## Pd7ZrAs2 (No. 139), (1 0 0) surface, 4.0 Å thick
r2SCAN results
remark: doubtful
DOS within ~0.2 eV of EF: 0.513 states/eV per atom